DFT results

a learned potential, on slabs that it relaxed and DFT didn't predicts that Zr₂Hf₄RbN₇ (R3̄m) has a fractional contribution of the dominant facet family to the Wulff surface area, using MLFF-relaxed rather than DFT-relaxed slabs of 63 %, an elongation of the Wulff polyhedron based on surface slabs relaxed by a machine-learned force field instead of DFT of 1 and an equilibrium morphology sphericity (slabs optimised by ML potential, not by DFT) of 0.65.